With HSE06, we obtain for Rh on Ge's site in rutile GeO2 [P42/mnm] (charge +1, spin 1, about D2h symmetry, nucleus: Rh with 6 O at 1.91 to 1.92 Å, part of the defect and with the most spin) (remark: transition-metal guests' couplings missed their lab check; the orbital term is left out, and may be large) a principal component of the ¹⁰³Rh A tensor smallest in absolute value of 16.7 MHz, a middle-magnitude eigenvalue of the ¹⁰³Rh hyperfine tensor A of 47.5 MHz, a principal component of the ¹⁰³Rh A tensor largest in absolute value of 48.5 MHz and a core-polarisation contribution to the isotropic ¹⁰³Rh hyperfine constant of 12.2 MHz.